[r2SCAN on HSE06 geometries] wurtzite gallium(III) nitride, Ru_{Ga} defect, charge -1, spin 2, about Cs symmetry, nucleus: N with 3 Ga at 1.89 to 1.91 Å and 1 Ru at 2.16 Å, 2.16 Å from the atom with the most spin (remark: the ground state is unsure): ¹⁴N nuclear quadrupole coupling constant = -0.87 MHz, net spin within the atom's Voronoi cell = 0.170 electrons
[HSE06 hybrid DFT] w-aluminum nitride, nearest-neighbor C_{N}–Li_{Al} pair, charge 0, spin 1/2, about Cs symmetry, nucleus: N with 4 Al at 1.88 to 1.92 Å, 3.3 Å from the atom with the most spin, mean of 2 alike (remark: this charge is never the stable one; the sign means little, as η is near 1): ¹⁴N nuclear quadrupole coupling constant = -0.51 MHz, EFG asymmetry parameter η = 0.99
[HSE06 hybrid DFT] c-boron nitride, nearest-neighbor O_{N}–S_{N} pair, charge +1, spin 1/2, about Cs symmetry, nucleus: N with 4 B at 1.53 to 1.58 Å, 4.0 Å from the atom with the most spin (remark: this charge is never the stable one; the sign means little, as η is near 1): ¹⁴N nuclear quadrupole coupling constant = -0.43 MHz, EFG asymmetry parameter η = 0.97